Calculated properties

Formula  Space group  Case  Functional  Result
GaSrGeN$_{3}$  P2$_{1}$  partner: Ag(111)  r2SCAN+rVV10  interfacial adhesion work W$_{adh}$ with Ag(111) at the r²SCAN+rVV10 level 0.93 J/m²
BeGeN$_{2}$  I$\bar{4}$2d  partner: Ag(111)  r2SCAN+rVV10  interfacial adhesion work W$_{adh}$ with Ag(111) at the r²SCAN+rVV10 level 1.45 J/m²; wetting ratio W$_{ad}$/2γ with Ag(111) (r²SCAN+rVV10) 0.62; interfacial energy γ with the silver (111) surface calculated using r2SCAN+rVV10 2.29 J/m²
orthorhombic MgGeN2  Pna21  partner: Ag(111), face: (1 1 0)  r2SCAN+rVV10  interfacial adhesion work W$_{adh}$ with Ag(111) at the r²SCAN+rVV10 level 1.42 J/m²; wetting ratio W$_{ad}$/2γ with Ag(111) (r²SCAN+rVV10) 0.60; interfacial energy γ with the silver (111) surface calculated using r2SCAN+rVV10 2.31 J/m²